Relaxed structures from a DFT study of the reaction Ta-O-H* + SiCl4 → Ta-O-SiCl3* + HCl (next cycle's ligand exchange; following O-H* + TaCl5 → O-TaCl4* + HCl and then O-TaCl4* + H2O → O-TaCl3(OH)* + HCl and then O-TaCl3(OH)* + H2O → O-TaCl2(OH)2* + HCl and then O-TaCl2(OH)2* + H2O → O-TaCl(OH)3* + HCl and then O-TaCl(OH)3* + H2O → O-Ta(OH)4* + HCl; the grafted Ta is bonded to one O and one OH of the surface) on α-cristobalite SiO2(101) with 4.9 single silanols per nm²

They can include metastable forms, forms that only their symmetry keeps from distorting, and reference structures, such as a clean host or a free molecule. Many lattices were held, and may come from another functional. Learned potentials proposed many of the starting structures, and made any amorphous part.

A slab (4 Cl, 19 H, 68 O, 33 Si and 1 Ta atoms), relaxed in r2SCAN+rVV10 with the first 40 atoms held:
125
Lattice="12.8567 0 0 -2.0524 12.6918 0 0 0 27.5" pbc="T T F"
H 7.08 2.814 6
H 3.353 5.987 6
H -0.375 9.16 6
H 8.755 12.333 6
H 1.73 0.184 6.474
H 10.859 3.357 6.474
H 7.132 6.53 6.474
H 3.405 9.703 6.474
O 5.86 1.102 7.332
O 2.133 4.275 7.332
O 11.262 7.448 7.332
O 7.535 10.621 7.332
Si 6.589 2.542 7.355
Si 2.862 5.715 7.355
Si -0.866 8.888 7.355
Si 8.264 12.061 7.355
Si 2.254 0.294 7.843
O 9.266 0.518 7.774
Si 11.383 3.467 7.843
O 5.539 3.691 7.774
Si 7.656 6.64 7.843
O 1.812 6.864 7.774
Si 3.929 9.813 7.843
O 10.942 10.037 7.774
O 0 2.816 7.898
O 9.129 5.989 7.898
O 5.402 9.162 7.898
O 1.675 12.335 7.898
Si 5.232 0.017 8.345
O 2.383 1.84 8.29
Si 1.505 3.19 8.345
O 11.512 5.013 8.29
Si 10.634 6.363 8.345
O 7.785 8.186 8.29
Si 6.907 9.536 8.345
O 4.058 11.358 8.29
O 7.806 2.577 8.414
O 4.078 5.75 8.414
O 0.351 8.923 8.414
O 9.48 12.096 8.414
Si 1.652 8.064 8.848
Si 9.108 1.72 8.855
O 10.408 2.678 8.867
Si 5.377 4.891 8.853
O 6.678 5.85 8.866
O 2.953 9.023 8.867
Si 10.782 11.238 8.857
O -0.774 12.195 8.866
O 5.219 0.679 9.814
O 1.53 3.848 9.813
O 10.657 7.008 9.824
O 6.899 10.177 9.829
O 5.191 4.303 10.347
O 1.469 7.455 10.331
O 8.939 1.154 10.364
O 10.6 10.669 10.361
O 0.077 2.19 11.236
O 9.144 5.388 11.232
Si 4.548 0.479 11.266
Si 0.849 3.617 11.25
Si 9.964 6.786 11.258
O 5.43 8.578 11.31
Si 6.239 9.982 11.285
O 1.708 11.757 11.278
O 3.555 1.703 11.608
O -0.19 4.82 11.552
O 8.968 8.017 11.575
O 5.238 11.208 11.617
Si 9.415 1.404 11.895
Si 5.651 4.542 11.882
Si 1.918 7.707 11.866
Si 11.076 10.889 11.898
O 10.878 0.802 12.191
O 9.517 2.977 12.242
O 7.118 3.931 12.161
O 5.786 6.122 12.198
O 3.382 7.088 12.165
O 2.051 9.281 12.172
O -0.315 10.277 12.168
O 5.752 0.518 12.346
O -1.673 12.457 12.263
Si 12.439 1.16 12.395
O 1.995 3.676 12.384
Si 8.661 4.338 12.375
O 11.106 6.775 12.407
Si 4.928 7.471 12.383
O 7.42 10.004 12.391
Si 1.242 10.663 12.389
Si -0.409 5.923 12.72
Si 8.735 9.126 12.736
Si 5.011 12.364 12.726
Si 3.309 2.808 12.781
O 0.841 6.945 12.802
O 10.012 10.111 12.847
O 8.351 0.639 12.856
O 4.59 3.807 12.852
O -0.147 1.85 13.846
O 8.898 5.018 13.84
O 1.586 11.249 13.845
O 5.148 8.052 13.899
O -0.708 5.17 14.137
O 8.363 8.382 14.14
H 0.775 1.826 14.155
O 2.93 2.133 14.191
H -0.36 4.275 14.246
H 9.809 4.976 14.168
H 6.07 8.183 14.171
O 4.683 11.639 14.161
H 8.729 7.501 14.287
H 3.559 1.509 14.65
H 3.91 8.934 14.836
H 5.154 11.87 14.978
O 3.201 9.45 15.268
O 4.581 0.504 15.431
Cl 2.551 5.914 15.423
Ta 2.598 11.217 15.509
Cl -0.051 7.986 15.813
H 5.166 0.975 16.034
Si 1.212 6.673 16.72
O 1.225 10.9 16.747
O 4.12 11.635 16.714
H 0.803 10.039 16.86
H 4.494 10.896 17.202
Cl 0.121 5.178 17.531
Cl 2.177 7.666 18.2

A slab (4 Cl, 19 H, 68 O, 33 Si and 1 Ta atoms), relaxed in r2SCAN+rVV10 with the first 40 atoms held:
125
Lattice="12.8567 0 0 -2.0524 12.6918 0 0 0 27.5" pbc="T T F"
H 7.08 2.814 6
H 3.353 5.987 6
H -0.375 9.16 6
H 8.755 12.333 6
H 1.73 0.184 6.474
H 10.859 3.357 6.474
H 7.132 6.53 6.474
H 3.405 9.703 6.474
O 5.86 1.102 7.332
O 2.133 4.275 7.332
O 11.262 7.448 7.332
O 7.535 10.621 7.332
Si 6.589 2.542 7.355
Si 2.862 5.715 7.355
Si -0.866 8.888 7.355
Si 8.264 12.061 7.355
Si 2.254 0.294 7.843
O 9.266 0.518 7.774
Si 11.383 3.467 7.843
O 5.539 3.691 7.774
Si 7.656 6.64 7.843
O 1.812 6.864 7.774
Si 3.929 9.813 7.843
O 10.942 10.037 7.774
O 0 2.816 7.898
O 9.129 5.989 7.898
O 5.402 9.162 7.898
O 1.675 12.335 7.898
Si 5.232 0.017 8.345
O 2.383 1.84 8.29
Si 1.505 3.19 8.345
O 11.512 5.013 8.29
Si 10.634 6.363 8.345
O 7.785 8.186 8.29
Si 6.907 9.536 8.345
O 4.058 11.358 8.29
O 7.806 2.577 8.414
O 4.078 5.75 8.414
O 0.351 8.923 8.414
O 9.48 12.096 8.414
Si 1.65 8.064 8.842
Si 9.103 1.718 8.852
O 10.408 2.67 8.87
Si 5.38 4.894 8.856
O 6.681 5.851 8.865
O 2.952 9.022 8.867
Si 10.783 11.237 8.858
O -0.774 12.197 8.865
O 5.235 0.673 9.82
O 1.493 3.822 9.832
O 10.649 7.006 9.824
O 6.95 10.198 9.815
O 8.883 1.129 10.345
O 1.447 7.445 10.315
O 5.21 4.338 10.365
O 10.629 10.649 10.358
O 5.522 8.507 11.203
Si 4.554 0.462 11.263
O 0.087 2.182 11.327
Si 0.853 3.61 11.3
O 9.24 5.329 11.268
Si 10.009 6.757 11.28
Si 6.286 9.931 11.252
O 1.697 11.749 11.253
O 3.591 1.691 11.631
O -0.172 4.813 11.643
O 8.973 7.955 11.621
O 5.235 11.118 11.581
Si 1.96 7.691 11.826
Si 9.407 1.321 11.867
Si 5.7 4.55 11.897
Si -1.758 10.868 11.898
O 3.441 7.086 12.04
O 10.866 0.677 12.058
O 7.167 3.927 12.144
O 2.103 9.27 12.123
O -0.286 10.263 12.19
O 9.522 2.879 12.256
O 5.828 6.118 12.281
Si 4.969 7.479 12.332
O -1.653 12.434 12.259
O 5.748 0.432 12.366
Si 12.39 1.1 12.405
O 2.041 3.663 12.394
Si 8.722 4.276 12.393
O 11.174 6.802 12.395
O 7.437 9.97 12.387
Si 1.274 10.631 12.35
Si 5.013 12.272 12.68
O 8.359 0.524 12.837
Si 3.356 2.814 12.792
Si -0.353 5.954 12.788
O 0.923 6.95 12.809
Si 8.757 9.097 12.751
O 10.038 10.078 12.837
O 4.65 3.789 12.858
O 5.13 8.222 13.787
O 1.717 11.223 13.8
O 12.437 1.686 13.908
O 8.961 4.916 13.87
O 4.631 11.531 14.127
O 3.015 2.15 14.218
H 9.861 4.843 14.222
O -0.627 5.245 14.21
H 6.023 8.201 14.165
O 8.373 8.42 14.183
H 0.418 2.008 14.262
H 8.833 7.612 14.434
H 3.673 1.603 14.684
H 5.336 11.194 14.698
H 3.585 8.75 14.892
H -0.205 5.536 15.039
Cl 3.022 6.341 15.215
O 2.747 9.1 15.26
Cl 0.052 8.68 15.391
Ta 2.687 11.307 15.445
O 4.866 0.525 15.512
H 5.565 1.032 15.936
Si 1.831 7.78 16.128
O 4.221 10.955 16.56
H 0.573 10.52 16.654
O 1.308 11.153 16.663
Cl 0.59 6.195 17.017
H 4.134 10.296 17.263
Cl 2.516 8.424 17.989

A slab (4 Cl, 19 H, 68 O, 33 Si and 1 Ta atoms), relaxed in r2SCAN+rVV10 with the first 40 atoms held:
125
Lattice="12.8567 0 0 -2.0524 12.6918 0 0 0 27.5" pbc="T T F"
H 7.08 2.814 6
H 3.353 5.987 6
H -0.375 9.16 6
H 8.755 12.333 6
H 1.73 0.184 6.474
H 10.859 3.357 6.474
H 7.132 6.53 6.474
H 3.405 9.703 6.474
O 5.86 1.102 7.332
O 2.133 4.275 7.332
O 11.262 7.448 7.332
O 7.535 10.621 7.332
Si 6.589 2.542 7.355
Si 2.862 5.715 7.355
Si -0.866 8.888 7.355
Si 8.264 12.061 7.355
Si 2.254 0.294 7.843
O 9.266 0.518 7.774
Si 11.383 3.467 7.843
O 5.539 3.691 7.774
Si 7.656 6.64 7.843
O 1.812 6.864 7.774
Si 3.929 9.813 7.843
O 10.942 10.037 7.774
O 0 2.816 7.898
O 9.129 5.989 7.898
O 5.402 9.162 7.898
O 1.675 12.335 7.898
Si 5.232 0.017 8.345
O 2.383 1.84 8.29
Si 1.505 3.19 8.345
O 11.512 5.013 8.29
Si 10.634 6.363 8.345
O 7.785 8.186 8.29
Si 6.907 9.536 8.345
O 4.058 11.358 8.29
O 7.806 2.577 8.414
O 4.078 5.75 8.414
O 0.351 8.923 8.414
O 9.48 12.096 8.414
Si 1.646 8.066 8.835
Si 9.105 1.718 8.855
O 10.408 2.671 8.869
Si 5.379 4.894 8.858
O 6.681 5.85 8.866
O 2.954 9.017 8.869
Si 10.786 11.236 8.857
O -0.775 12.201 8.864
O 5.239 0.673 9.82
O 1.491 3.829 9.829
O 10.662 7.005 9.822
O 6.942 10.176 9.829
O 1.394 7.449 10.299
O 8.9 1.134 10.354
O 5.206 4.347 10.371
O 10.66 10.631 10.35
O 5.544 8.463 11.219
O 1.758 11.691 11.24
Si 4.581 0.423 11.267
O 0.127 2.146 11.31
Si 0.874 3.582 11.302
O 9.288 5.289 11.252
Si 10.034 6.73 11.279
Si 6.32 9.884 11.285
O 8.984 7.905 11.635
O 5.258 11.057 11.649
O 3.586 1.62 11.662
O -0.166 4.759 11.687
Si 1.968 7.647 11.789
Si 9.434 1.304 11.876
Si 5.709 4.518 11.905
O 3.437 6.987 11.894
Si -1.716 10.836 11.889
O 10.899 0.67 12.059
O 7.189 3.915 12.111
O 2.157 9.215 12.134
O -0.238 10.233 12.181
O -1.613 12.402 12.248
O 9.537 2.857 12.293
Si 4.933 7.421 12.295
Si 1.328 10.584 12.346
O 5.784 0.411 12.357
Si 12.433 1.069 12.396
O 2.079 3.644 12.375
Si 8.74 4.259 12.383
O 5.813 6.076 12.35
O 11.207 6.779 12.386
O 7.481 9.912 12.405
Si 5.038 12.248 12.707
O 8.395 0.49 12.841
Si 3.368 2.771 12.797
Si -0.325 5.936 12.793
O 0.961 6.916 12.805
Si 8.808 9.047 12.778
O 10.076 10.05 12.815
O 4.683 3.716 12.857
O 4.936 8.21 13.73
O 8.946 4.938 13.85
O 1.787 11.179 13.789
O 12.514 1.661 13.896
O 2.988 2.144 14.233
H 9.825 4.844 14.243
O 8.557 8.379 14.229
O 4.637 11.571 14.183
H 0.523 1.897 14.253
O -0.563 5.281 14.255
H 8.761 7.444 14.34
H 5.362 7.839 14.528
H 3.666 8.844 14.55
H 3.61 1.573 14.718
H 5.353 11.314 14.78
H -0.185 5.771 14.999
O 2.916 9.084 15.176
Ta 2.675 11.277 15.484
Cl 2.837 5.929 15.571
O 4.684 0.486 15.669
Cl 0.493 7.938 15.982
H 5.179 0.989 16.325
Si 2.701 7.836 16.322
H 0.676 10.047 16.566
O 1.239 10.847 16.56
Cl 4.986 7.899 16.687
O 4.128 10.978 16.673
H 4.553 10.152 16.968
Cl 2.439 8.235 18.319

A slab (4 Cl, 19 H, 68 O, 33 Si and 1 Ta atoms), relaxed in r2SCAN+rVV10 with the first 40 atoms held:
125
Lattice="12.8567 0 0 -2.0524 12.6918 0 0 0 27.5" pbc="T T F"
H 7.08 2.814 6
H 3.353 5.987 6
H -0.375 9.16 6
H 8.755 12.333 6
H 1.73 0.184 6.474
H 10.859 3.357 6.474
H 7.132 6.53 6.474
H 3.405 9.703 6.474
O 5.86 1.102 7.332
O 2.133 4.275 7.332
O 11.262 7.448 7.332
O 7.535 10.621 7.332
Si 6.589 2.542 7.355
Si 2.862 5.715 7.355
Si -0.866 8.888 7.355
Si 8.264 12.061 7.355
Si 2.254 0.294 7.843
O 9.266 0.518 7.774
Si 11.383 3.467 7.843
O 5.539 3.691 7.774
Si 7.656 6.64 7.843
O 1.812 6.864 7.774
Si 3.929 9.813 7.843
O 10.942 10.037 7.774
O 0 2.816 7.898
O 9.129 5.989 7.898
O 5.402 9.162 7.898
O 1.675 12.335 7.898
Si 5.232 0.017 8.345
O 2.383 1.84 8.29
Si 1.505 3.19 8.345
O 11.512 5.013 8.29
Si 10.634 6.363 8.345
O 7.785 8.186 8.29
Si 6.907 9.536 8.345
O 4.058 11.358 8.29
O 7.806 2.577 8.414
O 4.078 5.75 8.414
O 0.351 8.923 8.414
O 9.48 12.096 8.414
Si 1.647 8.066 8.835
Si 9.105 1.716 8.86
O 10.407 2.673 8.867
Si 5.376 4.894 8.857
O 6.681 5.847 8.867
O 2.954 9.018 8.87
Si 10.786 11.238 8.851
O -0.775 12.202 8.862
O 5.249 0.69 9.814
O 1.502 3.841 9.819
O 10.655 6.98 9.835
O 6.937 10.165 9.833
O 1.41 7.461 10.309
O 10.664 10.626 10.34
O 8.918 1.119 10.354
O 5.163 4.357 10.367
O 1.773 11.717 11.221
Si 4.596 0.45 11.264
O 0.083 2.209 11.307
Si 0.864 3.622 11.283
Si 10.035 6.768 11.309
O 5.581 8.475 11.312
Si 6.341 9.905 11.304
O 9.266 5.344 11.355
O -0.143 4.836 11.631
O 9.041 7.996 11.631
O 3.591 1.641 11.659
O 5.274 11.076 11.653
Si 1.978 7.681 11.798
Si 9.433 1.318 11.884
Si 5.693 4.52 11.893
O 3.438 7.011 11.942
Si -1.697 10.881 11.864
O 7.157 3.87 12.028
O 10.903 0.694 12.098
O 2.167 9.249 12.138
O -0.224 10.265 12.166
O -1.579 12.458 12.167
O 9.527 2.88 12.258
O 5.812 6.072 12.348
Si 1.339 10.622 12.33
O 5.789 0.425 12.363
Si 12.443 1.1 12.388
O 2.065 3.672 12.36
Si 8.682 4.252 12.406
O 11.219 6.815 12.411
Si 4.938 7.422 12.355
O 7.509 9.957 12.413
Si 5.042 12.255 12.724
O 8.388 0.513 12.849
Si 3.351 2.796 12.783
Si -0.312 5.967 12.776
O 0.962 6.972 12.829
Si 8.853 9.114 12.793
O 10.108 10.139 12.829
O 4.665 3.738 12.866
O 4.832 8.114 13.841
O 1.767 11.23 13.778
O -0.256 1.644 13.901
O 8.706 4.805 13.922
H 0.629 1.895 14.2
O 2.944 2.178 14.219
O -0.515 5.238 14.208
O 8.705 8.357 14.204
O 4.641 11.547 14.183
H 9.508 5.206 14.271
H 5.596 8.497 14.341
H 3.65 8.745 14.583
H 3.606 1.646 14.703
H 5.38 11.023 14.65
H 8.147 8.788 14.876
H -0.108 5.639 14.981
O 2.907 9.133 15.18
Ta 2.739 11.433 15.427
O 4.801 0.651 15.465
Cl 2.719 6.171 15.555
Cl 6.461 9.818 15.718
Cl 0.126 8.194 15.818
H 5.437 1.153 15.987
Si 2.13 8.021 16.113
H 0.324 11.055 16.262
O 1.249 11.108 16.525
H 4.863 10.631 16.767
O 4.007 11.117 16.75
Cl 2.549 8.309 18.058

A slab (4 Cl, 19 H, 68 O, 33 Si and 1 Ta atoms), relaxed in r2SCAN+rVV10 with the first 40 atoms held:
125
Lattice="12.8567 0 0 -2.0524 12.6918 0 0 0 27.5" pbc="T T F"
H 7.08 2.814 6
H 3.353 5.987 6
H -0.375 9.16 6
H 8.755 12.333 6
H 1.73 0.184 6.474
H 10.859 3.357 6.474
H 7.132 6.53 6.474
H 3.405 9.703 6.474
O 5.86 1.102 7.332
O 2.133 4.275 7.332
O 11.262 7.448 7.332
O 7.535 10.621 7.332
Si 6.589 2.542 7.355
Si 2.862 5.715 7.355
Si -0.866 8.888 7.355
Si 8.264 12.061 7.355
Si 2.254 0.294 7.843
O 9.266 0.518 7.774
Si 11.383 3.467 7.843
O 5.539 3.691 7.774
Si 7.656 6.64 7.843
O 1.812 6.864 7.774
Si 3.929 9.813 7.843
O 10.942 10.037 7.774
O 0 2.816 7.898
O 9.129 5.989 7.898
O 5.402 9.162 7.898
O 1.675 12.335 7.898
Si 5.232 0.017 8.345
O 2.383 1.84 8.29
Si 1.505 3.19 8.345
O 11.512 5.013 8.29
Si 10.634 6.363 8.345
O 7.785 8.186 8.29
Si 6.907 9.536 8.345
O 4.058 11.358 8.29
O 7.806 2.577 8.414
O 4.078 5.75 8.414
O 0.351 8.923 8.414
O 9.48 12.096 8.414
Si 1.647 8.065 8.837
Si 9.105 1.719 8.861
O 10.409 2.672 8.868
Si 5.375 4.895 8.856
O 6.682 5.846 8.867
O 2.954 9.018 8.87
Si 10.786 11.237 8.858
O -0.774 12.199 8.864
O 5.241 0.674 9.821
O 1.509 3.84 9.818
O 10.684 6.979 9.831
O 6.931 10.161 9.834
O 1.405 7.456 10.307
O 8.905 1.162 10.371
O 5.155 4.36 10.365
O 10.653 10.652 10.36
O 1.764 11.693 11.238
Si 4.583 0.429 11.269
O 0.097 2.164 11.261
Si 0.855 3.595 11.269
O 9.221 5.333 11.278
Si 10.033 6.737 11.282
O 5.553 8.468 11.301
Si 6.323 9.892 11.299
O -0.175 4.789 11.616
O 9.032 7.967 11.583
O 3.576 1.621 11.657
O 5.272 11.073 11.653
Si 1.946 7.653 11.809
Si 9.402 1.346 11.908
Si 5.667 4.52 11.895
Si -1.727 10.872 11.899
O 7.137 3.884 12.044
O 3.415 7.001 11.958
O 10.876 0.733 12.111
O 2.121 9.22 12.168
O -0.249 10.275 12.196
O 9.484 2.898 12.342
O -1.64 12.44 12.259
O 5.775 0.413 12.369
Si 12.421 1.118 12.388
O 2.042 3.643 12.361
Si 8.663 4.29 12.394
O 5.794 6.072 12.359
O 11.179 6.749 12.418
Si 4.914 7.423 12.359
O 7.495 9.92 12.405
Si 1.32 10.608 12.358
Si 5.028 12.246 12.731
Si 3.333 2.775 12.783
Si -0.34 5.909 12.785
O 0.926 6.918 12.811
Si 8.829 9.06 12.761
O 10.084 10.08 12.842
O 8.367 0.514 12.857
O 4.64 3.729 12.858
O 4.831 8.125 13.838
O 1.761 11.216 13.801
O -0.283 1.769 13.864
O 8.865 4.905 13.879
H 8.722 5.849 14.033
O 8.637 8.211 14.127
H 0.614 1.929 14.19
O 2.934 2.15 14.216
O 4.636 11.529 14.183
O -0.426 5.253 14.255
H 5.597 8.517 14.329
H 11.728 4.616 14.425
H 3.638 8.741 14.61
H 5.382 11.014 14.644
H 3.593 1.613 14.7
H 8.128 8.656 14.832
O 2.902 9.127 15.205
O 4.787 0.627 15.479
Cl 2.695 6.169 15.515
Ta 2.738 11.405 15.45
Cl 0.099 8.234 15.743
Cl 6.518 9.823 15.676
H 5.401 1.133 16.021
Si 2.08 7.996 16.091
H 0.356 10.88 16.333
O 1.27 11.078 16.565
H 4.898 10.642 16.768
O 4.038 11.113 16.752
Cl 2.46 8.258 18.051

A slab (4 Cl, 19 H, 68 O, 33 Si and 1 Ta atoms), relaxed in r2SCAN+rVV10 with the first 40 atoms held:
125
Lattice="12.8567 0 0 -2.0524 12.6918 0 0 0 27.5" pbc="T T F"
H 7.08 2.814 6
H 3.353 5.987 6
H -0.375 9.16 6
H 8.755 12.333 6
H 1.73 0.184 6.474
H 10.859 3.357 6.474
H 7.132 6.53 6.474
H 3.405 9.703 6.474
O 5.86 1.102 7.332
O 2.133 4.275 7.332
O 11.262 7.448 7.332
O 7.535 10.621 7.332
Si 6.589 2.542 7.355
Si 2.862 5.715 7.355
Si -0.866 8.888 7.355
Si 8.264 12.061 7.355
Si 2.254 0.294 7.843
O 9.266 0.518 7.774
Si 11.383 3.467 7.843
O 5.539 3.691 7.774
Si 7.656 6.64 7.843
O 1.812 6.864 7.774
Si 3.929 9.813 7.843
O 10.942 10.037 7.774
O 0 2.816 7.898
O 9.129 5.989 7.898
O 5.402 9.162 7.898
O 1.675 12.335 7.898
Si 5.232 0.017 8.345
O 2.383 1.84 8.29
Si 1.505 3.19 8.345
O 11.512 5.013 8.29
Si 10.634 6.363 8.345
O 7.785 8.186 8.29
Si 6.907 9.536 8.345
O 4.058 11.358 8.29
O 7.806 2.577 8.414
O 4.078 5.75 8.414
O 0.351 8.923 8.414
O 9.48 12.096 8.414
Si 5.374 4.89 8.85
Si 1.649 8.066 8.842
Si 9.106 1.719 8.858
O 10.409 2.675 8.869
O 6.679 5.845 8.868
O 2.955 9.02 8.868
Si 10.786 11.236 8.86
O -0.775 12.2 8.864
O 5.225 0.665 9.825
O 1.492 3.863 9.804
O 10.665 6.984 9.834
O 6.948 10.188 9.824
O 5.149 4.296 10.334
O 1.43 7.476 10.323
O 8.92 1.155 10.367
O 10.664 10.645 10.364
O 5.579 8.466 11.221
Si 4.594 0.426 11.289
O 0.144 2.156 11.266
Si 0.862 3.608 11.262
O 9.235 5.335 11.302
Si 10.042 6.743 11.299
Si 6.326 9.898 11.279
O 1.794 11.682 11.297
O -0.195 4.769 11.633
O 9.029 7.957 11.637
O 3.584 1.614 11.685
O 5.269 11.066 11.658
Si 5.688 4.472 11.85
Si 1.987 7.649 11.828
Si 9.438 1.338 11.896
Si -1.706 10.858 11.902
O 7.158 3.827 11.994
O 3.463 7.002 11.952
O 10.914 0.731 12.098
O 5.844 6.034 12.238
O 2.137 9.208 12.229
O -0.233 10.26 12.21
O 9.518 2.889 12.334
O 2.078 3.698 12.314
Si 4.989 7.403 12.288
O -1.616 12.426 12.261
O 5.817 0.436 12.355
Si 12.458 1.112 12.388
Si 8.668 4.262 12.381
O 11.206 6.764 12.419
O 7.489 9.942 12.401
Si 1.336 10.597 12.416
Si 5.055 12.257 12.72
O 8.413 0.498 12.849
Si 3.332 2.8 12.777
Si -0.321 5.907 12.791
O 0.972 6.876 12.807
Si 8.818 9.087 12.779
O 10.098 10.071 12.849
O 4.668 3.721 12.854
O 5.18 8.128 13.731
O -0.244 1.755 13.867
O 8.822 4.854 13.885
O 1.743 11.21 13.867
H 8.688 5.796 14.04
H 0.656 1.94 14.177
O 2.871 2.219 14.21
O 8.582 8.355 14.213
O 4.67 11.571 14.197
O -0.417 5.277 14.274
H 11.747 4.633 14.447
H 4.723 7.71 14.473
H 7.708 8.478 14.605
H 5.317 10.941 14.557
H 3.548 1.682 14.68
O 4.851 0.802 15.179
Ta 2.693 11.588 15.51
H 5.522 1.341 15.61
Cl 2.992 6.591 15.601
Cl 0.302 8.515 15.569
O 3.134 9.569 15.665
H 4.695 9.404 16.111
Si 2.214 8.373 16.228
H 0.276 11.299 16.27
Cl 5.994 9.459 16.458
O 1.156 11.537 16.581
O 3.94 11.803 16.92
H 4.682 11.35 17.329
Cl 2.222 8.367 18.253

A slab (4 Cl, 19 H, 68 O, 33 Si and 1 Ta atoms), relaxed in r2SCAN+rVV10 with the first 40 atoms held:
125
Lattice="12.8567 0 0 -2.0524 12.6918 0 0 0 27.5" pbc="T T F"
H 7.08 2.814 6
H 3.353 5.987 6
H -0.375 9.16 6
H 8.755 12.333 6
H 1.73 0.184 6.474
H 10.859 3.357 6.474
H 7.132 6.53 6.474
H 3.405 9.703 6.474
O 5.86 1.102 7.332
O 2.133 4.275 7.332
O 11.262 7.448 7.332
O 7.535 10.621 7.332
Si 6.589 2.542 7.355
Si 2.862 5.715 7.355
Si -0.866 8.888 7.355
Si 8.264 12.061 7.355
Si 2.254 0.295 7.843
O 9.267 0.518 7.773
Si 11.383 3.467 7.843
O 5.539 3.691 7.773
Si 7.656 6.64 7.843
O 1.812 6.864 7.773
Si 3.929 9.813 7.843
O 10.941 10.037 7.773
O 0 2.816 7.898
O 9.129 5.989 7.898
O 5.402 9.162 7.898
O 1.675 12.335 7.898
Si 5.232 0.017 8.345
O 2.383 1.84 8.29
Si 1.505 3.19 8.345
O 11.512 5.013 8.29
Si 10.634 6.363 8.345
O 7.785 8.186 8.29
Si 6.907 9.536 8.345
O 4.058 11.358 8.29
O 7.806 2.577 8.414
O 4.078 5.75 8.414
O 0.351 8.923 8.414
O 9.481 12.096 8.414
Si 9.104 1.721 8.847
Si 5.375 4.892 8.839
Si 1.655 8.06 8.849
O 10.409 2.673 8.868
O 6.68 5.846 8.867
O 2.95 9.027 8.866
Si 10.784 11.239 8.861
O -0.773 12.197 8.865
O 5.228 0.694 9.81
O 1.531 3.826 9.825
O 10.668 6.957 9.846
O 6.892 10.203 9.822
O 8.887 1.137 10.336
O 5.147 4.282 10.312
O 1.515 7.42 10.325
O 10.636 10.68 10.375
O 5.585 8.454 11.245
O 1.79 11.695 11.232
Si 4.615 0.424 11.274
O 0.156 2.155 11.297
Si 0.919 3.585 11.296
Si 10.083 6.719 11.331
Si 6.306 9.901 11.293
O 9.309 5.301 11.383
O 3.59 1.589 11.715
O -0.109 4.774 11.654
O 9.054 7.925 11.653
Si 9.452 1.292 11.844
Si 5.752 4.459 11.798
Si 2.036 7.648 11.843
O 5.217 11.009 11.756
O 7.203 3.768 11.893
Si -1.713 10.854 11.91
O 10.929 0.658 11.952
O 3.514 7.035 12.102
O 2.165 9.23 12.124
O -0.232 10.248 12.136
O 5.934 6.021 12.164
O 5.835 0.438 12.33
O 9.571 2.835 12.304
Si 5.071 7.368 12.331
Si 1.333 10.592 12.327
O -1.616 12.411 12.344
Si 12.432 1.086 12.365
O 2.12 3.64 12.376
Si 8.69 4.189 12.38
O 11.267 6.777 12.427
O 7.518 9.95 12.356
O 8.451 0.463 12.807
Si 3.43 2.794 12.784
O 4.727 3.751 12.821
Si -0.268 5.909 12.81
O 0.997 6.921 12.83
Si 8.816 9.078 12.763
Si 5.064 12.26 12.766
O 10.108 10.046 12.859
O 12.511 1.821 13.815
O 5.324 7.963 13.84
O 1.739 11.168 13.787
O 8.708 4.836 13.869
H 6.252 8.039 14.123
O 8.394 8.408 14.188
O 3.222 2.153 14.267
H -0.57 4.298 14.329
O -0.409 5.246 14.271
O 4.761 11.724 14.303
H 8.91 7.66 14.51
H -0.084 1.313 14.587
H 8.407 4.285 14.6
H 4.267 8.846 14.758
H 4.137 1 14.927
H 5.084 12.461 14.924
H 3.467 2.717 15.035
O 3.566 9.379 15.208
Ta 2.786 11.037 15.378
O 4.681 0.4 15.505
Cl 7.324 1.496 15.78
O 1.444 10.618 16.578
Cl 4.746 3.033 16.747
O 3.896 11.91 16.929
Si 5.438 0.991 17.024
H 1.193 11.315 17.239
H 4.23 11.535 17.753
Cl 3.585 0.461 18.144
Cl 6.534 1.281 18.809
